Calculated properties

orthorhombic NiO<sub>3</sub>Se(100) in Pnma, film thickness 11.7 Å / HSE06 hybrid DFT (remark: not the ground state) / mean distance to the closest neighbouring atom: 1.780 Å / z<sub>max</sub> − z<sub>min</sub> of the slab's atomic positions: 10.80 Å / shortest interatomic distance: 1.699 Å
monoclinic CoSc<sub>2</sub>Si<sub>2</sub>(010) in C2/m, film thickness 7.8 Å / r2SCAN meta-GGA / mean distance to the closest neighbouring atom: 2.419 Å / z<sub>max</sub> − z<sub>min</sub> of the slab's atomic positions: 6.420 Å / shortest interatomic distance: 2.148 Å